Calculated properties

Q: What does PBEsol+DMFT give for MnNiPtAl (space group F-43m)?
A: The largest lasting moment of a d shell in the paramagnet is 3.692 μB and the largest instantaneous moment of a d shell is 3.821 μB.